Computed values

cyclo[CH(O)CH2CH2CHCHCH]* → cyclo[CCH(O)CH2CH2CHCH]* + H* on Ru(10-11)
functional: RPBE//rev-vdW-DF2
E_TS − E_IS, with the adsorbed reactant as initial state: 0.54 eV